a free-standing (010) film of 8 cation layers cut from antipolar orthorhombic (Pbca) Hf0.5Zr0.5O2, indexed on a 10.0 × 5.2 × 5.1 Å cell, Hf and Zr in alternate planes, bare by r2SCAN+rVV10 (remark: not checked against measurements) => out-of-plane distance between metal-ion layers 1 and 2, numbered from the termination with the higher vacuum level 2.516 angstrom, out-of-plane distance between metal-ion layers 2 and 3, numbered from the termination with the higher vacuum level 2.632 angstrom, out-of-plane distance between metal-ion layers 3 and 4, numbered from the termination with the higher vacuum level 2.622 angstrom, out-of-plane distance between metal-ion layers 4 and 5, numbered from the termination with the higher vacuum level 2.621 angstrom, out-of-plane distance between metal-ion layers 5 and 6, numbered from the termination with the higher vacuum level 2.615 angstrom, out-of-plane distance between metal-ion layers 6 and 7, numbered from the termination with the higher vacuum level 2.641 angstrom
free-standing (111) slab of cubic (Fm-3m) ZrO2 with 8 cation layers, bare, held to its symmetry by r2SCAN+rVV10 (remark: not checked against measurements; keeps its phase only while its symmetry is held) => interlayer spacing between cation layers 1 and 2 (numbered from the surface, averaged over both faces) 2.884 angstrom, interlayer spacing between cation layers 2 and 3 (numbered from the surface, averaged over both faces) 2.942 angstrom, interlayer spacing between cation layers 3 and 4 (numbered from the surface, averaged over both faces) 2.931 angstrom, interlayer spacing between cation layers 4 and 5 (numbered from the surface, averaged over both faces) 2.935 angstrom
slab model of the orthorhombic Pca21 HfO2 (010) surface (free-standing, 6 cation layers), polar axis c, at +1.5% biaxial strain, bare by r2SCAN+rVV10 (remark: not checked against measurements; it may have no barrier to the lower form; only metastable) => interlayer spacing between cation layers 1 and 2 (numbered from the surface, averaged over both faces) 2.206 angstrom, interlayer spacing between cation layers 2 and 3 (numbered from the surface, averaged over both faces) 2.669 angstrom, interlayer spacing between cation layers 3 and 4 (numbered from the surface, averaged over both faces) 2.278 angstrom
free-standing (001)-cut slab of Pbca TiO2 (brookite) containing 4 layers of metal atoms, indexed on a 9.2 × 5.4 × 5.1 Å cell, bare by r2SCAN+rVV10 (remark: not checked against measurements) => interlayer spacing between cation layers 1 and 2 (numbered from the surface, averaged over both faces) 2.492 angstrom, interlayer spacing between cation layers 2 and 3 (numbered from the surface, averaged over both faces) 2.657 angstrom